Simulation summary

| Crystal | Space group | Case | Functional | Remark | Result |
|---|---|---|---|---|---|
| Mn4AlSnC2 | P-6m2, hexagonal | neutral vacant C site, relative to the pure elements, supercell of 32 atoms | r²SCAN | not the ground state | formation energy 0.50 eV |
| CaNi2Cu4 | I4/mmm, tetragonal | (100) facet, film 9.3 angstroms in thickness | GGA-PBEsol | - | surface energy 1.59 J/m² |
| SrFeRhAs2 | I-4m2, tetragonal | - | GGA-PBEsol | - | elastic constant C33 87.18 GPa; elastic constant C44 34.44 GPa; Poisson's ratio (Hill average) 0.285; longitudinal speed of sound in a polycrystal 4.484 km/s; transverse speed of sound in a polycrystal 2.459 km/s; elastic Debye temperature 308.7 K |
| BaMn2As2O | P4/mmm | neutral H interstitial, 24-atom cell | r²SCAN | - | density of states within about 0.4 eV of the Fermi level 0.374 states/eV per atom; spin polarisation near the Fermi level 4.75 %; net spin moment of the cell 0.708 μB; largest spin moment on one atom 3.757 μB |
| Nb4VN5 | P-6m2, hexagonal | - | PBEsol+DMFT | - | largest lasting moment of a d shell in the paramagnet 0.039 μB; largest instantaneous moment of a d shell 1.687 μB |
| InGaAsSb | P3m1, trigonal | In-site Cd, substitution level 1/9 | HSE | doubtful: it includes the strain energy of another functional's geometry | substitution energy 0.81 eV |
| Ga4Al2N3As3 | R3, rhombohedral | - | WC | - | theoretical band gap 0.00 eV |
| WP2 | Cmc2_1, orthorhombic | W-site Sb, substitution level 1/12 | r²SCAN | - | density of states within about 0.4 eV of the Fermi level 0.235 states/eV per atom |
| Hf3ZnO | Cmcm, orthorhombic | - | GGA-PBEsol | - | volume 15.9 Å³ per atom |
| Zr3VIn2C2 | P3m1, trigonal | C-site P (next to 3 V and 3 Zr), substitution level 1/8 | PET-OMat-S (machine-learned potential) | - | substitution energy -0.57 eV |
| YSc2S3 | P-3m1, trigonal | (10-10) facet, film 9.6 angstroms in thickness | SevenNet-0 (machine-learned potential) | - | surface energy 0.95 J/m² |
| Y3ScAg2 | P4/mmm, tetragonal | - | r²SCAN | - | volume 25.6 Å³ per atom |